Calculated properties

When yttrium tritelluride (YTe3) (Cmcm, No. 63) is calculated with anisotropic Eliashberg theory in PBEsol, the Tc obtained by solving the anisotropic Eliashberg equations is 0.2 K.